Simulation summary

Calculations on W on Ga's site with added H near the interface of amorphous Al2O3 on amorphous InGaZnO4 (0.5 Å into the amorphous InGaZnO4 from interface 1) with DFT-r2SCAN (remark: one site in one model; a metastable level in HSE06; the glass itself may hold the carrier; the passivant doesn't stay bonded at the defect; includes a wider rearrangement of the stack; the same calculation in HSE06 missed its lab check) yield a (+3/+2) charge transition level above the VBM of amorphous InGaZnO4 of 1.22 eV.

With HSE06-D3(BJ)//r²SCAN+rVV10, we obtain for the etch step (*Si)SiCl3 → *SiCl + SiCl2(g) (SiCl2 leaving; once the site has reacted with 2 Cl2) on Si0.5Ge0.5(100) (2×1) reconstruction with one Cl on each atom of the dimers (surface unit cell of 1.22 nm²) (remark: r2SCAN+rVV10 missed its lab check on desorption; includes the strain of a crowded layer; one random arrangement of the alloy) a ΔE_rxn (to separated products) of 1.06 eV.

With DFT-HSE06, we obtain for an O vacancy in amorphous In-Ga oxide (In:Ga = 3:1) (180-atom sample no. 6) (remark: a learned potential made the glass; not checked against measurements; corrected for the glass's own relaxation) a long-range migration barrier from the lowest-energy site, charge state +2 of 1.30 eV.

With r²SCAN+rVV10, we obtain for the reaction AsH2* → AsH* + H* (decomposition of an adsorbed fragment; the group's H moves to a surface Si atom that is bonded to its site, and its As atom bonds to a surface Si atom that is bonded to its site) at neighbouring atoms of two dimers in one row (Si-AsH2 and Si-H) on (001)-(2×1) surface of Si, clean away from the reaction site (surface cell area 2.36 nm²) (remark: not checked against measurements; the reference surface isn't in its lowest form) a ΔEr to the product at the lowest-energy site found of -1.37 eV.

With rev-vdW-DF2, we obtain for IrO2 adsorbed on Ir(211) a ΔE_ZPE upon adsorption of 0.05 eV, a net Bader charge of the adsorbate of -0.88 e, a work-function difference between the surface with and without the adsorbate, one adsorbate per 1.09 nm² of 0.07 eV and a top harmonic vibrational frequency of the adsorbed species of 660 cm-1.

With r²SCAN+rVV10//rev-vdW-DF2, we obtain for the reaction 69/4 Mo3Si(s) + Mo(C6H6)2(g) → 23/4 Mo5Si3(s) + 12 Mo2C(s) + 6 H2(g) (remark: this method missed its lab check, putting depositions too far uphill) a reaction energy (electronic) of -2.80 eV, a free energy change of the reaction at 200 °C, 1 bar of each gas of -7.38 eV, a free energy change of the reaction at 300 °C, 1 bar of each gas of -8.02 eV and a free energy change of the reaction at 400 °C, 1 bar of each gas of -8.68 eV.

With HSE06 on r²SCAN geometries, we obtain for an In atom (bonded to 5 O; 3.82 Å from the defect) at an O vacancy holding one H (charge +1; as H on metal; the missing O was bonded to 1 In and 2 Zn; nearest metals Zn at 2.0 Å, In at 2.1 Å, Zn at 2.3 Å, Ga at 2.8 Å and Ga at 3.0 Å) in non-crystalline InGaZnO4 (remark: such values missed their lab check, which had only other elements; a learned potential made the glass) a quadrupole coupling constant C_Q of ¹¹⁵In of 231 MHz.

Calculations on the indium–tellurium neutral-atom pair in isolation (lowest state found, E(AB) − E(A) − E(B)) with scalar-relativistic ωB97M-V (remark: not checked against measurements) yield an interatomic potential energy U(r) at r = 0.35 Å of 9381.6 eV, an interatomic potential energy U(r) at r = 0.4 Å of 6541.6 eV, an interatomic potential energy U(r) at r = 0.45 Å of 4755.5 eV, an interatomic potential energy U(r) at r = 0.5 Å of 3534.8 eV, an interatomic potential energy U(r) at r = 0.6 Å of 2007.3 eV and an interatomic potential energy U(r) at r = 0.7 Å of 1171.4 eV.